monoclinic ReMoTe4 (Cm) (-0.5% [010] uniaxial strain) was studied in PBE+D3(BJ), where its largest Re–ligand distance in the first coordination shell equals 3.372 angstrom and its average lateral strain equals 0.191 %.
Within DFT (PBEsol), ZnReS4 (P2/m) (at 3 GPa) is found to have a largest Re–ligand distance in the first coordination shell of 2.350 angstrom and a volume change of -2.396 %.
Within PBE+D3(BJ), orthorhombic ReMo3S8 (Imm2) (P = 3 GPa) is found to have a largest Re–ligand distance in the first coordination shell of 2.396 angstrom and a volume change of -4.756 %.
Within DFT (PBE), monoclinic MoReO5 (Cc) (-1% isotropic strain within the (100) plane) is found to have a largest Re–ligand distance in the first coordination shell of 2.082 angstrom and a strain along the (100) plane normal of 0.550 %.
Within DFT (PBE), orthorhombic Ru2ReYSi2 (Cmmm) (+1% [100] uniaxial strain) is found to have a largest Re–ligand distance in the first coordination shell of 2.721 angstrom and an average lateral strain of -0.224 %.
Within PBE+D3(BJ), monoclinic ReMo3S6Se2 (Cm) (-0.75% isotropic strain within the (100) plane) is found to have a largest Re–ligand distance in the first coordination shell of 2.541 angstrom and a strain along the (100) plane normal of 0.337 %.
Within DFT (PBE), orthorhombic Re3B (Cmcm) (-2.4% [100] uniaxial strain) is found to have a largest Re–ligand distance in the first coordination shell of 2.238 angstrom and an average lateral strain of 0.783 %.
Within DFT (PBEsol), RePtS2Te2 (Imm2) is found to have a largest Re–ligand distance in the first coordination shell of 2.783 angstrom.
Within r2SCAN meta-GGA, orthorhombic ReThB4 (Cmmm) (+2% isotropic strain within the (001) plane) is found to have a largest Re–ligand distance in the first coordination shell of 2.768 angstrom and a strain along the (001) plane normal of -1.152 %.
Within rev-vdW-DF2, monoclinic ReMoSe4 (Cm) (-1.2% [100] uniaxial strain) is found to have a largest Re–ligand distance in the first coordination shell of 2.546 angstrom and an average lateral strain of 0.172 %.
Within r²SCAN+D3(BJ), Mo3ReS4Te4 (Pm) (+1.6% biaxial strain in the (001) plane) is found to have a largest Re–ligand distance in the first coordination shell of 2.913 angstrom and a strain along the (001) plane normal of -1.428 %.
Within PBE+D3(BJ), monoclinic ReMoW2Te8 (Pm) (P = 4 GPa) is found to have a largest Re–ligand distance in the first coordination shell of 2.875 angstrom and a volume change of -6.796 %.